Task: estimate the ωB97M-V//ωB97X-D3(BJ) result for the gas-phase protolysis Ru(C2H5)Cp(CO)2 + N2H4 → Ru(NH2NH)Cp(CO)2 + C2H6.
Answer: Eckart tunnelling factor κ at 100 °C for the highest TS 6.9, Eckart tunnelling factor κ at 200 °C for the highest TS 2.7, Eckart tunnelling factor κ at 300 °C for the highest TS 1.9 and Eckart tunnelling factor κ at 400 °C for the highest TS 1.6

Q: What does r²SCAN+rVV10 give for a free-standing (001) slab of polar orthorhombic (Pca21) HfO2 with 3 cation layers (polar axis along c, 2 H2O adsorbed on each surface and 1 H⁺ transferred from the positive to the negative surface per 26 Å² cell) (remark: not checked against measurements)?
A: The in-plane surface stress τ in the direction of the 5.01 Å cell vector (positive in tension) is -0.11 N/m, the in-plane surface stress normal to the 5.01 Å lattice vector (positive = tensile) is -1.48 N/m and the magnitude of the surface shear stress along the 5.01 Å cell edge is 0.99 N/m.

Task: estimate the PBE0-D3(BJ)//ωB97X-D3(BJ) result for the gas-phase dissociative ionization e⁻ + Ru(NMe2)2 → Ru(NMe2)⁺ + NMe2 + 2 e⁻ (remark: not checked against measurements; a ground state's spin is unsure).
Answer: minimum energy thermochemically required for the reaction at 0 K 9.48 eV

Task: estimate the r2SCAN result for CaAg2Ge2 [I4/mmm] (r2SCAN structure).
Answer: product of bulk resistivity and electron mean free path for current along a, with constant mean free path 18.6 ×10⁻¹⁶ Ω m², ρλ along the c axis at constant λ 11.9 ×10⁻¹⁶ Ω m² and ρλ product (constant mean free path, from the direction-averaged conductivity) 15.7 ×10⁻¹⁶ Ω m²

Q: What does r²SCAN-D4//ωB97X-D3(BJ) give for the gas-phase ion-pair formation e⁻ + CH2 → CH⁺ + H⁻ + e⁻ (remark: not checked against measurements)?
A: The minimum energy thermochemically required for the reaction at 0 K is 14.96 eV.

Task: estimate the optB88-vdW//rev-vdW-DF2 result for the reaction Ir(acac)(CO)2* → Ir(CH3C(O)CC(CH3)O)(CO)2* + H* on Ir(111) precovered with 5.0 O per nm² (1.61 nm² cell, acac: acetylacetonate) (remark: the same calculation in rev-vdW-DF2 missed its lab check on clean surfaces' barriers).
Answer: E_TS − E_IS, with the adsorbed reactant as initial state 1.53 eV, E_a of the reverse step, with the products adsorbed apart as the reference 1.55 eV and transition-state energy relative to the gas-phase reactant -1.00 eV

Q: What does DD-PBE0 give for one extra H2O molecule (intact or dissociated into two OH groups) in amorphous In-Ga-Zn-O (In:Ga:Zn = 3:1:1) (at a site beside a void where it rests at charge 0 as a whole molecule, with O bonded to In at 2.33 Å, In at 2.59 Å, Fermi level at the conduction band minimum, against water vapour) (remark: a learned potential made the glass; not checked against measurements, and a related check on crystals missed; without dispersion; one site in one model)?
A: The E_form, charge state 0 is -0.55 eV.

Q: What does r²SCAN+rVV10 on rescaled rev-vdW-DF2 geometries give for a layer of atomic O on the Si-terminated tetragonal WSi2(112) surface (4.8 O atoms per nm²) (remark: the same calculation in rev-vdW-DF2 missed its lab check on pure metals)?
A: The mean adsorption energy per O atom (O taken from gaseous H2O minus H2, negative if exothermic) is -1.23 eV.

Q: What does r2SCAN give for GaN [P6_3mc] (wurtzite, uniaxial compression along [10-10], all other stress components relaxed)?
A: The transverse strain ε_⊥ orthogonal to [-12-10] and the load under an applied compressive strain of 12% is 1.0 %, the transverse strain ε_⊥ orthogonal to [-12-10] and the load under an applied compressive strain of 14% is 0.9 %, the transverse strain ε_⊥ orthogonal to [-12-10] and the load under an applied compressive strain of 16% is 0.6 % and the transverse strain ε_⊥ orthogonal to [-12-10] and the load under an applied compressive strain of 17% is 0.4 %.

Task: estimate the LAK on r²SCAN geometries result for an H atom (neighbours Zn at 1.63 Å (which has 3 O), Zn at 1.76 Å (3 O); nearest O at 2.66 and 2.71 Å) at an O vacancy holding one H (charge +1; as H on metal; the missing O was bonded to 1 In and 3 Zn; nearest metals Zn at 1.9 Å, Zn at 2.0 Å, Zn at 2.1 Å, Zn at 2.7 Å and In at 3.0 Å) in a-In-Zn-O (cation ratio In:Zn = 1:1) (remark: such values missed their lab check, which had only other elements; a learned potential made the glass; includes a lasting rearrangement of the glass).
Answer: ²H quadrupolar coupling constant (C_Q) 0.073 MHz and quadrupolar asymmetry parameter η_Q 0.23

Task: estimate the PW6B95-D3(BJ)//ωB97X-D3(BJ) result for the exit-channel complex of the protolysis Ni(CH2CHCH2)2(g) + CH3OH(g) → Ni(CH2CHCH2)(CH3O)(g) + CH3CHCH2(g) (total electron spin 0) (remark: not checked against measurements).
Answer: relative enthalpy at 298 K (vs. separated reactants) -7.8 kJ/mol

Q: What does PBE0-D3(BJ)//ωB97X-D3(BJ) give for the gas-phase dissociative electron attachment e⁻ + AuMe3(PMe3) → AuMe3⁻ + PMe3 (remark: not checked against measurements)?
A: The minimum energy thermochemically required for the reaction at 0 K is 0.71 eV.

Q: What does HSE06 on r²SCAN geometries give for an O atom (bonded to 1 In and 3 Zn; to 1 In and 2 Zn without the defect; 2.41 Å from the defect) at interstitial H (charge -1; as H on metal; nearest metals In at 1.8 Å, In at 2.0 Å, In at 2.9 Å, Zn at 3.0 Å and Zn at 3.0 Å) in amorphous oxide with a metal composition of In:Ga:Zn = 1:1:2 (remark: such values missed their lab check; a learned potential made the glass; usually not the lowest form at this charge; includes a lasting rearrangement of the glass; the sign means little, as η is near 1)?
A: The ¹⁷O quadrupolar coupling constant C_Q is 3.08 MHz.

Q: What does ωB97M-V//ωB97X-D3(BJ) give for gaseous CH3NHC(CH3)CHCO (remark: not checked against measurements)?
A: The IP_ad is 5.41 eV.

Q: What does PBE0-D3(BJ)//ωB97X-D3(BJ) give for dissociative ionization of gas-phase HfCl3(O2CH) by electron impact to give HfCl2(O2CH)⁺ + Cl + 2e⁻ (remark: not checked against measurements)?
A: The minimum energy thermochemically required for the reaction at 0 K is 11.78 eV.

Q: What does r²SCAN+rVV10 give for a free-standing (011) film of 10 cation layers cut from polar orthorhombic (Pca21) ZrO2 (polar axis c, bare, faces named by its polarization as cut) (remark: not checked against measurements; the film left that phase as it relaxed, and what it became depends on the search)?
A: The surface excess stress per side of the slab, parallel to the 5.27 Å cell axis (negative if compressive) is -4.73 N/m, the excess in-plane normal force per unit width per face perpendicular to the 5.27 Å cell edge (positive in tension) is 9.89 N/m and the absolute off-diagonal in-plane component of the excess stress tensor per face, with one axis along the 5.27 Å cell edge is 0.02 N/m.

Task: estimate the PBE0-D3(BJ) result for the gas-phase reaction BMe2(OtBu) → BMe2(OH) + Me2C=CH2 (remark: not checked against measurements).
Answer: ΔH_rxn at 298 K 53.2 kJ/mol and entropy of reaction at 298 K and 1 bar 180 J/(mol K)

Q: What does r²SCAN with semicore states give for an O atom (bonded to 3 Ga at 1.87 to 1.93 Å) in a-In-Ga-O (cation ratio In:Ga = 1:2) (melt-quench model no. 2, without defects) (remark: such values missed their lab check; a learned potential made the glass)?
A: The ¹⁷O quadrupolar coupling constant C_Q is 5.89 MHz.

Task: estimate the r2SCAN result for an O atom (bonded to 2 Ga and 1 Zn; 3.21 Å from the defect) at interstitial H (charge -1; as a hydroxyl; nearest metals Ga at 2.5 Å, Ga at 2.5 Å, Zn at 2.5 Å, Zn at 2.6 Å and Zn at 2.8 Å) in a-Ga-Zn-O (cation ratio Ga:Zn = 1:1) (remark: such values missed their lab check; a learned potential made the glass; metals trap two of the electrons, and in HSE06 such forms are almost never as stable as charge +1).
Answer: ¹⁷O quadrupolar coupling constant C_Q 5.67 MHz and quadrupolar asymmetry parameter η_Q 0.55

Task: estimate the detailed balance with unit sticking on r²SCAN+rVV10//rev-vdW-DF2 result for Al(iPr-amd)(C2H5)2/CoAl(110) (Al/Co termination) (iPr-amd: N,N'-diisopropylacetamidinate) (remark: the same calculation in rev-vdW-DF2 missed its lab check on binding energies; some starts fell apart, so it may be short-lived; the slab's lower magnetic state isn't used).
Answer: log10(k_des/s⁻¹) at 200 °C 3.6, log10(k_des/s⁻¹) at 300 °C 6.7 and log10(k_des/s⁻¹) at 400 °C 8.8

Q: What does transition-state theory on r²SCAN+rVV10 give for a single Cu adatom on one layer of pseudomorphic Al on Ru(0001) (remark: not checked against measurements; the added element's arrangement is assumed; only a scale, as the barrier is under 3 kT)?
A: The single-path hopping rate in the most favourable direction at 100 °C is 1.8e+11 s⁻¹, the single-path hopping rate in the most favourable direction at 250 °C is 3.7e+11 s⁻¹ and the single-path hopping rate in the most favourable direction at 400 °C is 5.5e+11 s⁻¹.

Q: What does HISS give for a •N=Si2 center near the interface of Si3N4 on Si(111) (3.1 Å into the amorphous Si3N4 from interface 2, E_F at the VBM of Si, vs. H2 molecules) (remark: one site in one model; not checked against measurements)?
A: The E_f from the H-passivated site, q = 0 is 2.35 eV and the E_f from the H-passivated site, q = -1 is 1.87 eV.

Task: estimate the LDA on PBEsol geometries result for randomly placed Si vacancies in CaSi [Cmcm] (defect-to-lattice-site ratio 6.2:100, corresponding to 12% of the silicon positions).
Answer: Fermi-level DOS per atom 0.47 states/(eV atom)

Task: estimate the r2SCAN result for the Σ73 (11 -3 4)[11-2] symmetric tilt grain boundary in bcc Ta (remark: not checked against measurements; a lower structure may exist; may depend on the cell's size).
Answer: W_sep (to plain, relaxed crystal faces) 4.45 J/m^2

Task: estimate the transition-state theory on PBEsol with r²SCAN+rVV10's prefactor result for a single Pt adatom on Cu(100) (remark: the same calculation in r2SCAN+rVV10 missed its lab check on barriers).
Answer: single-path hopping rate in the most favourable direction at 25 °C 1.4e-05 s⁻¹, single-path hopping rate in the most favourable direction at 100 °C 0.040 s⁻¹, single-path hopping rate in the most favourable direction at 250 °C 370 s⁻¹ and single-path hopping rate in the most favourable direction at 400 °C 57000 s⁻¹

Task: estimate the r²SCAN+rVV10 result for the reaction [C2H4S2]H* + HfCl4 → [C2H4S2]HfCl3* + HCl at a full inhibitor layer of 1,2-ethanedithiol (bound by ethanedithiol + NH2* → C2H5S2* + NH3; 3.4 per nm²), less one molecule per cell, on non-crystalline Si3N4 with 4.3 surface NH2 and 4.3 surface NH per square nanometer (lateral cell area: 1.16 nm²) (remark: not checked against measurements; a lower path may exist; its edge-sharing tetrahedra may be unusually reactive; one patch of a glass that a learned potential made; the reference layer relaxed to a lower form; the slab has a lower form).
Answer: E_TS relative to the separated reactants 0.19 eV and surface reaction barrier starting from the adsorbed state 1.42 eV

Task: estimate the r²SCAN ΔSCF on r²SCAN+rVV10 geometries result for a C atom (bonded to O and Co, and to O of the surface) of intact adsorbed CoCp(CO)2 on bare a-InGaZnO4 (coverage = 0.86/nm2) (remark: its lab check passed, but had no case like this; one small patch, and a learned potential made the glass; a bond of the surface opens; less sure, as electrons probably drifted into a level that the hole pulls down).
Answer: C 1s BE (vs. E_vac of the adsorbate-free surface, one-point calibration to experiment) 293.27 eV

Q: What does LDA give for tetragonal (P42/nmc) HfO2 with Mg on 3.12% of the cation sites and compensating vacancies on 1.56% of the O sites (clamped to the polar phase's (001) plane at +1% biaxial strain, in its own lowest orientation, one quasi-random Hf31MgO63 cell) (remark: the same calculation in r2SCAN+rVV10 missed its lab check; the tetragonal cell is distorted, and is tetragonal only on average)?
A: The mean static k value at fixed strain is 28.5, the static ε_zz at fixed strain, z along the film normal and the fourfold axis normal to z is 30.3, the lowest principal low-frequency permittivity at constant strain, electronic plus ionic is 20.7, the intermediate principal clamped static permittivity ε^S is 27.6 and the largest principal low-frequency dielectric constant, clamped (fixed strain) is 37.0.

Task: estimate the transition-state theory on r²SCAN+rVV10 result for the reaction Si-O + HCl → Si-Cl + H-O of one molecule with one Si-O bond in OSG (SiCOH) with a Si-CH2-Si to Si-O-Si ratio of 1:3 (Si32C16O48H32 cell) (at one Si–O–Si linkage of 130°, 1.63 Å breaking bond selected for a low-energy saddle point, target Si bonded to 3 O and 1 C, leaving O to 2 Si) (remark: not checked against measurements; the glass is a bond-switching model; rough, as the saddle's unstable mode wasn't resolved; the attacked bond doesn't fully break; no tunnelling or back reaction).
Answer: log10 of the pre-exponential factor in s⁻¹ at 25 °C, including the zero-point contribution 11.1, decadic logarithm of the rate coefficient in s⁻¹ for a molecule in the site neighbouring the bond at 400 °C 1.6, decadic logarithm of the rate in s⁻¹, normalised per bond, with the dissolved molecules in equilibrium with 1 bar of gas at 400 °C -1.8, log10 of the pre-exponential factor in s⁻¹ at 400 °C, including the zero-point contribution 11.4, decadic logarithm of the rate coefficient in s⁻¹ for a molecule in the site neighbouring the bond at 900 °C 5.9 and decadic logarithm of the rate in s⁻¹, normalised per bond, with the dissolved molecules in equilibrium with 1 bar of gas at 900 °C 1.3

Q: What does LDA on r²SCAN+rVV10 geometries give for an orthorhombic (Pca2_1) Hf0.5Zr0.5O2(111) ferroelectric capacitor with Mo-terminated MoN(0001) electrodes at zero bias (monodomain ordered-alloy ferroelectric 6 cation layers thick, NiAs-type MoN constrained to its in-plane lattice, abrupt interfaces, polarization with respect to Fm-3m fluorite) (remark: not checked against measurements; the electrode is strained by up to 5.4%)?
A: The out-of-plane electric field E_z inside the film (negative if antiparallel to P) is -1.6 MV/cm.

Task: estimate the r2SCAN result for SiGe (F-43m) with Ga on 3.12% of the Ge sites (7.3×10²⁰ cm⁻³) (ordered alloy, periodic array of neutral dopants, at the undoped r2SCAN lattice, no spin-orbit coupling) (remark: not checked against measurements).
Answer: root-mean-square matrix element for hole scattering by dopants, multiplied by the cell volume, at wavevector transfer 0.57 Å⁻¹ and 0.34 eV from the band edge 58 eV Å³

Task: estimate the transition-state theory on r²SCAN+rVV10 (no better than guessing on published processes) result for the initial uptake of Mo(CO)6 after the inhibitor 2,2,6,6-tetramethyl-3,5-heptanedione (enol) (100 Pa; a layer with a one-molecule gap in each cell wherever it stays) on bare W(110) vs. amorphous Si3N4, NH2 and NH densities 4.3 and 4.3 nm⁻² (precursor pressure at the surface 10 Pa) (remark: this method missed its lab check on sticking probabilities; first steps on ideal surfaces, not a film's selectivity; one patch of a glass that a learned potential made; the slab has a lower form; this approach missed its lab check on selectivity; uptake on W(110) may be too high).
Answer: log10 of the uptake rate ratio of W(110) to Si3N4 at 150 °C 11.8, log10 of the uptake rate ratio of W(110) to Si3N4 at 250 °C 10.3 and log10 of the uptake rate ratio of W(110) to Si3N4 at 350 °C 9.3